Calculated properties

When tetragonal HgInGaSnP4 [I-4, #82] is calculated with r²SCAN+rVV10, the formation energy is -0.21 eV/atom.
When orthorhombic Tb2TeS2 [Immm, #71] is calculated with r²SCAN, the formation energy is -2.17 eV/atom.